DFT results

Calculations on Co2In3 (space group P-3m1) with DFT-LDA yield a magnetic moment of 0.17 μ_B/atom. Calculations on MnCo₅Ni₂ (space group I4/mmm) with AM05 yield a magnetic moment of 1.56 μ_B/atom. With r²SCAN, we obtain for B2 MnPd (space group Pm-3m) (-1.2% biaxial strain in the (001) plane) (remark: not the ground state) a magnetic moment of 2.31 μ_B/atom. Calculations on Mo₃Co (space group Pm3̄n) with MS1 yield a magnetic moment of 0.49 μ_B/atom. With HISS, we obtain for CrTiSiC₃ (space group P3m1) a magnetic moment of 0.33 μ_B/atom. Calculations on CrPt₄ (space group I4/m) with LAK (remark: not the ground state) yield a magnetic moment of 0.02 μ_B/atom. Calculations on L10 IrMn (space group P4/mmm) (+1.5% strain applied along the [001] axis) with r²SCAN yield a magnetic moment of 0.00 μ_B/atom. With LDA (VWN), we obtain for TiMnAlGa (space group I4/mmm) a magnetic moment of 0.58 μ_B/atom. With r²SCAN, we obtain for MnFe₂Pt₃ (space group P2/m) (remark: not the ground state) a magnetic moment of 1.93 μ_B/atom. With TM, we obtain for Mn₂Pb (space group P6₃/mmc) a magnetic moment of 2.14 μ_B/atom. With PBEsol+SOC, we obtain for EuIrCuZn (space group R3m) a magnetic moment of 1.69 μ_B/atom. With r2SCAN+rVV10, we obtain for Hf₂VS₃Se₃ (space group P3m1) (in the Hf₂SnS₃Se₃ lattice) a magnetic moment of 0.11 μ_B/atom.